TaRh2Ga (110) (space group P4/mmm), 6.1 Å film
functional: HSE03+SOC
density of electronic states g(E) within roughly 0.2 eV on either side of the Fermi level: 0.474 states/eV per atom

CaTl3 (111) (space group Pm-3m), 11.0 Å film
functional: DFT (r2SCAN)
remark: doubtful
density of electronic states g(E) within roughly 0.2 eV on either side of the Fermi level: 0.701 states/eV per atom

Mg2LaPd (space group Cmcm)
functional: rev-vdW-DF2
density of electronic states g(E) within roughly 0.2 eV on either side of the Fermi level: 0.603 states/eV per atom

MgScRhPd (110) (space group F-43m), 11.2 Å film
functional: DFT (r2SCAN)
density of electronic states g(E) within roughly 0.2 eV on either side of the Fermi level: 0.464 states/eV per atom

Y3CuGa2Al3 (10-10) (space group P-62m), 12.0 Å film
functional: hybrid DFT (HSE06)
density of electronic states g(E) within roughly 0.2 eV on either side of the Fermi level: 0.327 states/eV per atom

BaRh2In5 (010) (space group Immm), 7.8 Å film
functional: hybrid DFT (HSE06)
density of electronic states g(E) within roughly 0.2 eV on either side of the Fermi level: 0.465 states/eV per atom

YZr2Ga (001) (space group Cmcm), 8.3 Å film
functional: DFT (PBEsol)
density of electronic states g(E) within roughly 0.2 eV on either side of the Fermi level: 1.212 states/eV per atom

Sc4AsTe4 (010) (space group C2/m), 4.0 Å film
functional: DFT (r2SCAN)
density of electronic states g(E) within roughly 0.2 eV on either side of the Fermi level: 0.582 states/eV per atom

Sc2SbTe (11-20) (space group R3m), 8.1 Å film
functional: MS0
density of electronic states g(E) within roughly 0.2 eV on either side of the Fermi level: 0.560 states/eV per atom

Y2Rh2Zn (space group C2/c), (100) surface, 9.5 Å film
functional: optB88-vdW
density of electronic states g(E) within roughly 0.2 eV on either side of the Fermi level: 0.637 states/eV per atom

IrCo4Ag3 (11-20) (space group P3m1), 4.0 Å film
functional: DFT (PBEsol)
density of electronic states g(E) within roughly 0.2 eV on either side of the Fermi level: 0.893 states/eV per atom
maximum spin magnetic moment on a single atom: 1.945 μ_B

CaPtGa (space group P-6m2)
functional: optB86b-vdW
density of electronic states g(E) within roughly 0.2 eV on either side of the Fermi level: 0.574 states/eV per atom
average electron speed at the Fermi level: 6.224 10⁵ m/s

YZn3, (001) thin film, about 10 Å thick
functional: hybrid DFT (HSE06)
density of electronic states g(E) within roughly 0.2 eV on either side of the Fermi level: 0.516 states/eV per atom

Cr2B (space group I4/mcm), (101) surface, 9.8 Å film
functional: MVS
density of electronic states g(E) within roughly 0.2 eV on either side of the Fermi level: 0.980 states/eV per atom

TbNi2P2 (100) (space group I4/mmm), 3.8 Å film
functional: DFT (PBEsol)
density of electronic states g(E) within roughly 0.2 eV on either side of the Fermi level: 1.983 states/eV per atom
spin polarization around the Fermi energy: -73.62 %
maximum spin magnetic moment on a single atom: 5.717 μ_B

MgZrSb (001) (space group P4/nmm), 14.7 Å film
functional: DFT (LDA)
density of electronic states g(E) within roughly 0.2 eV on either side of the Fermi level: 0.329 states/eV per atom